freestanding (100)-oriented tetragonal Hf₀.₅Zr₀.₅O₂ (P42/nmc) thin film with a thickness of 8 cation layers, indexed on a 3.6 × 3.6 × 5.2 Å cell, Hf and Zr in alternate planes, with 4 H2O taken up on each face per 37 Å² cell; one-shot HSE06 on r2SCAN+rVV10 orbitals and geometries (remark: the same calculation in r2SCAN+rVV10 missed its lab check; rough, as the bare film leaves this phase); mean H₂O uptake energy per molecule, relative to the adsorbate-free film (negative if downhill) -0.898 eV
free-standing (001) slab of polar orthorhombic (Pca21) ZrO₂ with 6 cation layers, polar axis c, 1×2 cell, with 2 × (OH⁻ added on the positive face and H⁺ added on the negative face) per 53 Å² cell; r2SCAN+rVV10 (remark: not checked against measurements; rough, as the bare film leaves this phase); ΔE_rxn per pair of charges added to the faces (clean-slab reference, H₂O consumed, exothermic if negative) -1.866 eV
free-standing (001) slab of polar orthorhombic (Pca21) HfO₂ with 6 cation layers, polar axis c, 1×2 cell, with 1 × (OH⁻ added on the positive face and H⁺ added on the negative face) per 52 Å² cell; r2SCAN on r2SCAN+rVV10 geometries (remark: not checked against measurements; includes the effect of the field from its faces' net charge; rough, as the bare film leaves this phase); ΔE_rxn per pair of charges added to the faces (clean-slab reference, H₂O consumed, exothermic if negative) 0.479 eV
isolated AlN(0001) slab of 4 cation planes built from the P6_3mc wurtzite phase, 2×2 cell, with 3 × (F⁻ added on the positive face and H⁺ added on the negative face) per 33 Å² cell; PBEsol on r2SCAN+rVV10 geometries (remark: not checked against measurements; rough, as the bare film leaves this phase); ΔE_rxn per pair of charges added to the faces (clean-slab reference, HF consumed, exothermic if negative) -3.177 eV